- CFCl + Cl⁻ channel of DEA to gaseous CFCl2: ωB97M-V//ωB97X-D3(BJ) (remark: not checked against measurements) thermochemical threshold energy at 0 K -1.10 eV
- reaction AlCl3(NH3)(g) + e⁻ → AlCl3⁻(g) + NH3⁺(g) + e⁻: CCSD(T)//ωB97X-D3(BJ) (remark: not checked against measurements) thermochemical threshold energy at 0 K 10.39 eV
- gas-phase ion-pair formation e⁻ + GeMeCl2 → GeCl2⁻ + CH3⁺ + e⁻: PBE0-D3(BJ)//ωB97X-D3(BJ) (remark: not checked against measurements) thermochemical threshold energy at 0 K 9.82 eV
- the gas-phase dissociative ionization e⁻ + TaClBr → TaBr⁺ + Cl + 2 e⁻: CCSD(T)//ωB97X-D3(BJ) (remark: not checked against measurements; a ground state's spin is unsure) thermochemical threshold energy at 0 K 12.50 eV